Compound  Symmetry  Case  Functional  Remark  Isotropic ¹⁷⁷Hf hyperfine coupling a [MHz]  Axial ¹⁷⁷Hf hyperfine coupling b (A∥ = a + 2b) [MHz]
monoclinic hafnia  P2$_{1}$/c, no. 14  V$_\text{O}$, charge -2, spin 1, on the O site with 4 Hf at a mean 2.20 Å, about C1 symmetry, nucleus: Hf with 7 O at 2.06 to 2.24 Å, 3.42 Å from the atom with the most spin  r²SCAN on HSE06 geometries  hardly checked against measurements for such a metal; the ground state is unsure; the orbital term is left out, and may be large; the isotropic part lacks core polarization  9.96  -0.42